Crystal  Space group  System  Functional  Remark  Result
reaction (Cp)* → CHCHCHCHCH* on Al/Ru-terminated RuAl(110)  -  -  optB88-vdW//rev-vdW-DF2  not checked against measurements  reaction energy relative to isolated adsorbed species, without coadsorbate interactions 0.29 eV
amorphous SiO2 bearing 4.1 OH groups per square nanometer  -  V atom (in C3H7O2V; bonded to 2 O, and to 2 O of the surface) of the adsorbed product of the step O-H* + O-VO(OiPr)2* → (O)2VO(OiPr)* + iPrOH (earlier: VO(OiPr)3 binds at O-H and loses OiPr as iPrOH), areal coverage of 0.69 per square nanometer  HSE06 ΔSCF on r2SCAN+rVV10 geometries  its lab check passed, but had no case like this; one small patch, and a learned potential made the glass; the surface is metastable, as it has a lower form; its calibration, in a metal, may not carry over; the product may have lower forms; less sure, as electrons probably drifted into a level that the hole pulls down; less sure for a transition metal in a compound  V 2p3/2 binding energy (referenced to the vacuum level of the adsorbate-free surface, calibrated to one measured line) 523.79 eV
amorphous In-Ga oxide (In:Ga = 1:2)  -  O atom (bonded to 2 In and 1 Ga at 1.93 to 2.16 Å), defect-free, quenched sample 6  r2SCAN with semicore states  such values missed their lab check; a learned potential made the glass  ¹⁷O quadrupolar coupling constant C_Q 3.55 MHz
amorphous In-Ga-Zn oxide (In:Ga:Zn = 4:1:1)  -  O atom (of those within 4 Å) whose 1s level changes most at an O vacancy (charge 0)  LAK with a full core hole on r2SCAN geometries  such values missed their lab check; a learned potential made the glass; some sites may ionize in a larger cell; some sites aren't minima in HSE06; some sites include a lasting rearrangement of the glass  arithmetic mean of the oxygen K-edge onsets of the 3 sites whose bonding environment is 3 In (defined at 0.25 Mb, 1 eV spectral broadening, energy axis calibrated with the measured ZnO peak) 530.93 eV; ⟨E_onset⟩ of O K-edge XAS over the 3 sites bound to 3 In and 1 Zn (σ = 0.25 Mb, 1 eV smearing, energy scale set by the measured ZnO peak) 531.00 eV; arithmetic mean of the oxygen K-edge onsets of the 6 sites whose bonding environment is 4 In (defined at 0.25 Mb, 1 eV spectral broadening, energy axis calibrated with the measured ZnO peak) 531.24 eV; mean O K-edge centroid energy for 25 sites (528–548 eV window, 1 eV broadening, calibrated against the experimental ZnO peak) 538.32 eV; normalized first moment of the O K-edge XAS over 528–548 eV (1 eV broadening, energy axis aligned to the experimental ZnO peak, lowest of 25 sites) 537.49 eV; center of gravity of the O K-edge absorption spectrum between 528 and 548 eV (broadened by 1 eV, calibrated against the measured peak of ZnO, highest of 25 sites) 538.78 eV
a single Ta adatom at an A step (with a square microfacet) of Hf(0001)  -  -  transition-state theory on PBEsol  the same calculation in r2SCAN+rVV10 missed its lab check on barriers; functionals disagree on its spin  single-path rate of terrace migration by hopping at 25 °C 3.4e+09 s⁻¹; single-path rate of terrace migration by hopping at 100 °C 1.1e+10 s⁻¹; single-path rate of terrace migration by hopping at 250 °C 4.2e+10 s⁻¹
molybdenum (110) (clean starting surface, added bromine coverage 7.2 nm⁻²)  -  recoil ejection of MoBr from the surface, outward-normal kick to the whole MoBr group incl. shared ligands, 10 Mo-Mo, 1 Mo-Br and 2 Br-Mo bonds to the surface, Mo 2.07 Å below the highest atom, 0.84 nm² cell, 0 K, single trajectory at 11.04 eV recoil  r2SCAN molecular dynamics  -  net potential-energy increase ΔEp after 164.98 fs 7.70 eV; net potential-energy increase ΔEp after 207.86 fs 8.02 eV; net potential-energy increase ΔEp after 269.58 fs 8.10 eV; net potential-energy increase ΔEp after 364.18 fs 8.84 eV
O vacancy with added S near the amorphous SiO2/amorphous InGaZnO4 interface  -  0.3 Å into the a-SiO2 from interface 1  HISS  one site in one model; a metastable level in HSE06; the passivant doesn't stay bonded at the defect; includes a wider rearrangement of the stack; its depth differs with its charge; the same calculation in HSE06 missed its lab check  +4/+3 trap level above the valence band edge of amorphous InGaZnO4 2.91 eV
defect complex of N_O and H near the interface of amorphous Al2O3 on amorphous InGaZnO4  -  0.2 Å into the a-InGaZnO4 from interface 1  HISS  one site in one model; not checked against measurements  binding energy of H relative to a free H atom (positive if bound), charge state 0 before and after binding 4.45 eV; binding energy of H relative to a free H atom (positive if bound), Fermi level at the CBM of amorphous InGaZnO4 3.80 eV
AlSb (F-43m) with Te on 1.56% of the Sb sites (2.7×10²⁰ cm⁻³)  -  periodic array of neutral dopants, at the undoped r2SCAN+rVV10 lattice, no spin-orbit coupling  LAK on r2SCAN geometries  the same calculation in HSE06 missed its lab check  calculated band-gap change ΔEg for jellium electron doping of the pure host to the same carrier concentration 0.000 eV; optical effective mass of the undoped host with the same number of electrons added in a jellium background 0.381 m0; unscreened plasma energy ħω_p of the undoped host at the same electron density in jellium 0.984 eV
ZrSiO4  I41/amd  vacancy of O next to interstitial H, charge 0, spin 1/2, about Cs symmetry, nucleus: Zr with 7 O at 2.09 to 2.30 Å and 1 H at 2.36 Å, 3.76 Å from the atom with the most spin  DFT-HSE06  this charge is never the stable one  net unpaired spin inside the atomic Voronoi polyhedron 0.139 electrons; spin-up minus spin-down s occupation in the atom's PAW sphere 0.015 electrons; atomic p spin population ρp (PAW sphere) 0.002 electrons; d-orbital spin population in the atom's PAW sphere 0.110 electrons; f-orbital spin population in the atom's PAW sphere 0.001 electrons
baddeleyite-type HfO2  -  Ba_Hf–Li_i center, charge 0, spin 1/2, about C1 symmetry, nucleus: O with 1 Li at 1.96 Å, 2 Hf at 2.00 to 2.09 Å, 1 O at 2.06 Å and 1 Ba at 2.51 Å, 2.06 Å from the atom with the most spin  PBEsol on HSE06 geometries  this charge is never the stable one  ¹⁷O hyperfine coupling (Axx + Ayy + Azz)/3 -49.7 MHz; A_dip(¹⁷O) (A∥ = A_iso + 2A_dip) -57.4 MHz; ¹⁷O NQCC -4.54 MHz; net unpaired spin inside the atomic Voronoi polyhedron 0.353 electrons
Ni_i in amorphous AlN  -  total cell charge 0, mean over cells of the lowest-energy site  HSE06 on r2SCAN geometries  not checked against measurements; a learned potential made the glass  solution energy relative to a free Ni atom -2.63 eV
amorphous Si2N2O with 1.7 NH2, 3.4 OH and 3.4 NH per nm²  -  etch step (*N)(*O)2Si(NH2) + HF(g) + NH3(g) → (*N)(*O)2SiF + NH3(g) + NH3(g) (HF replacing NH2, with NH3 as the proton's relay), at the Si that starts bonded to O at 1.63, O at 1.64, N at 1.71 and N at 1.72 Å, whose 1.71 Å bond breaks, 1.18 nm² cell  r2SCAN+rVV10  its edge-sharing tetrahedra may be unusually reactive; one patch of a glass that a learned potential made; one site of one small amorphous model; the surface is metastable, as it has a lower form  highest occupied orbital energy ε_HOMO of the slab relative to E_vac (post-step, any volatile product removed) -6.01 eV; E_LUMO of the reacted slab (E_vac = 0, any gas product removed) -1.53 eV; change in outward dipole moment per cell after the reaction step and removal of any gaseous product, relative to the surface before the step -0.28 e Å
reactant complex of the gas-phase protolysis TaH3Cp2 + HI → TaH2Cp2I + H2  -  singlet state  PBE0-D3(BJ)//ωB97X-D3(BJ)  not checked against measurements  H_rel (298 K, separated reactants as zero) -36.1 kJ/mol
cubic Y2O3  Ia-3  Ge_Y–V_Y center, charge -1, spin 1/2, on the Y site with 6 O at a mean 2.28 Å and the Y site with 6 O at a mean 2.28 Å, about C1 symmetry, nucleus: O with 2 Y at 2.21 to 2.22 Å, with the most spin  r2SCAN on HSE06 geometries  this charge is never the stable one  ¹⁷O NQCC -15.3 MHz; net unpaired spin inside the atomic Voronoi polyhedron 0.851 electrons
polar orthorhombic (Pca21) Hf0.5Zr0.5O2 with Ba on 6.25% of the cation sites and compensating vacancies on 3.12% of the O sites  -  film constrained in plane to the (001) net of the polar phase, biaxially strained by +2%, own lowest-energy orientation, alloy modeled by one Hf15Zr15Ba2O62 SQS  r2SCAN+rVV10  -  effective number of nearest neighbors of Ba 6.8; mean bond length at Ba sites 2.623 Å; effective number of nearest neighbors of Hf 6.5; mean bond length at Hf sites 2.131 Å; effective number of nearest neighbors of Zr 6.3; mean bond length at Zr sites 2.142 Å
the reaction CHCHCHCHCCH* → CHCCHCHCHC* + H* on N/Ti-terminated TiN(100)  -  -  rev-vdW-DF2  this method missed its lab check  transition-state energy relative to the adsorbed reactant 1.11 eV
rutile SnO2  -  S_O center, total magnetization (μB): 0 for q = +6, 1 for q = +5, metastable minimum for q = +5  HISS  it has rearranged away from the named sites; one charge is never the lowest (negative U); the same atoms are lower as another defect; an unsure charge correction; this method missed its lab check  (+6/+5) thermodynamic transition level above the valence band edge 2.48 eV; (+6/+5) thermodynamic transition level below the conduction band edge 1.57 eV
HfO2/SiO2 on Si0.5Ge0.5(001) strained to Si  -  O atom (bonded to 1 Si at 1.61 Å and 2 Hf at 2.11 to 2.26 Å; 0.4 Å into the amorphous SiO2 from the SiO2/HfO2 interface nearest the channel's lower face) in a stack  HSE06 ΔSCF  atoms' shifts narrowly missed their lab check; one small model of the interface; the alloy is an ordered stand-in  O 1s binding energy shift with respect to the average peak position within the amorphous SiO2 on the upper surface of the channel -0.37 eV
gas-phase dissociation PMe2(tBu) → PMe(tBu) + CH3  -  -  B2GP-PLYP-D3(BJ)//ωB97X-D3(BJ)  not checked against measurements  bond dissociation energy at 0 K 3.02 eV
PF3 adlayer on the Al-terminated Ni2Al3(10-11) surface  -  cell cross-section 1.21 nm^2  rev-vdW-DF2  at best metastable in rev-vdW-DF2  work function at a coverage of 2.5 per nm² 5.04 eV; average QTAIM (Bader) charge per adsorbate at 2.5 nm⁻² -1.85 e; work function at a coverage of 3.3 per nm² 5.42 eV; average QTAIM (Bader) charge per adsorbate at 3.3 nm⁻² -1.71 e
Al_i in amorphous As2Se3  -  total charge +3, EF halfway between the band edges, sample mean over cells with the metal at each cell's lowest-energy site  r2SCAN+rVV10 on r2SCAN geometries  not checked against measurements; a learned potential made the glass; the guest binds to a flaw of the glass in some cells  incorporation energy with respect to bulk Al -0.22 eV; solution energy relative to a free Al atom -3.96 eV
Cu2 La1 Si2  I4/mmm  -  RPBE  not checked against measurements  squared Drude plasma frequency (ħω_p)² along a 22.3 eV²; c-axis Drude plasma energy squared 22.5 eV²
vacuum-separated HfO2 (101) slab containing 6 cation planes and constructed from the tetragonal structure (space group P42/nmc)  -  a × b × c = 3.6 × 3.6 × 5.2 Å for indexing, 2 H2O on each face, 2 Y_Hf and 1 V_O in a 45 Å² surface cell, dopants in the central cation layers  r2SCAN on r2SCAN+rVV10 geometries  not checked against measurements; the doped film is only metastable  E_sol vs. Y2O3 (bixbyite, consumed) and HfO2 (monoclinic, released) -0.372 eV per Y